Calculated properties

crystal & system & method & remark & ¹⁷O quadrupolar coupling constant C_Q [MHz] \\
\hline
amorphous InGaZnO4 of low density (5.24 g/cm³) & O atom (bonded to 1 Ga and 2 Zn; 2.99 Å from the defect) at an O vacancy holding one H (charge +1; as H on metal; the missing O was bonded to 1 In, 1 Ga and 1 Zn; nearest metals Ga at 1.5 Å, Zn at 2.4 Å, In at 3.3 Å, Zn at 3.4 Å and Zn at 3.4 Å) & HSE06 on r2SCAN geometries & such values missed their lab check; a learned potential made the glass & 4.98 \\
amorphous In2O3 & O atom (bonded to 4 In at 2.06 to 2.22 Å), defect-free, quenched sample 2 & r2SCAN with semicore states & such values missed their lab check; a learned potential made the glass & -2.56 \\